orthorhombic intermetallic Pd2PbBi (Cmc21, orthorhombic), element: Pd
functional: r2SCAN, with a core hole
mean Pd 3d5/2 binding energy with a core hole: 336.02 eV
range of the Pd 3d5/2 binding energies over the sites: 0.12 eV